N5Ta4 [I4/m], Nb_Ta, chemical potentials bounded by the elemental phases or spontaneous vacancy formation, competing compounds not considered
functional: optB86b-vdW on r2SCAN geometries
remark: not checked against measurements
Nb impurity formation energy in the Ta-rich limit, referenced to bulk Nb: 0.03 eV
Nb impurity formation energy in the N-rich limit, referenced to bulk Nb: -2.53 eV

H-passivated Ge(100)-(2×1), each dimer atom bonded to one H, reaction Ge-H* + AlCl3 → Ge-Cl* + AlHCl2 (ligand's swap with surface hydrogen), 1.28 nm² simulation cell
functional: ωB97M-V//r2SCAN+rVV10 with a CCSD(T) cluster correction
remark: not checked against measurements
Ea from the adsorbed state: 1.03 eV
TS energy vs. separated reactants: 0.15 eV
ΔE‡_rev (adsorbed products): 0.48 eV
overall barrier height, largest energy difference between any state and a later, higher one, counting desorption: 1.66 eV